| Formula | Symmetry | Method | Remark | B/G ratio | Longitudinal acoustic velocity [km/s] | Shear sound velocity [km/s] | Average sound velocity [km/s] | ΘD [K] | κ_min [W m-1 K-1] |
|---|---|---|---|---|---|---|---|---|---|
| tetragonal NiCuP | #129 | DFT-r2SCAN | metallic, and in good metals electrons carry most of the heat | 4.49 | 5.38 | 2.23 | 2.52 | 327 | 1.0 |
| tetragonal LaPdAgGe2 | #119 | DFT-r2SCAN | metallic, and in good metals electrons carry most of the heat | 2.24 | 4.44 | 2.35 | 2.63 | 287 | 0.69 |
| tetragonal LaRh4Zn8 | #139 | DFT-r2SCAN | metallic, and in good metals electrons carry most of the heat | 2.63 | 4.69 | 2.35 | 2.64 | 314 | 0.83 |
| cubic LaAu4As | #216 | DFT-r2SCAN | metallic, and in good metals electrons carry most of the heat | 6.17 | 3.23 | 1.18 | 1.34 | 145 | 0.41 |